formula  method  r(Ta···N) of the scissile bond in the transition structure [Å]  transition-state imaginary-mode wavenumber with immobile slab atoms, sign dropped [cm^-1]  net Bader charge of the adsorbate at the transition state [e]  change in forward activation energy on including zero-point energy [eV]
dissociation of adsorbed Ta(NH2)F2 to adsorbed TaF2 and NH2 on N-terminated ε-TaN(10-11)  rev-vdW-DF2  3.06  116  -0.04  -0.02